* NaP15 (space group P-1), holes: HSE06 + SOC Seebeck coefficient (1e+18 cm⁻³ doping, 300 K) 658 μV K⁻¹, Seebeck coefficient (1e+19 cm⁻³ doping, 300 K) 460 μV K⁻¹, Seebeck coefficient (1e+20 cm⁻³ doping, 300 K) 263 μV K⁻¹, Seebeck coefficient (1e+21 cm⁻³ doping, 300 K) 73 μV K⁻¹
* Mo3Te2S4 (space group No. 156): HSE06 + SOC Seebeck coefficient along a at zero doping and T = 300 K 4 μV K⁻¹, Seebeck coefficient along a at zero doping and T = 600 K -2 μV K⁻¹, Seebeck coefficient along a at zero doping and T = 900 K -10 μV K⁻¹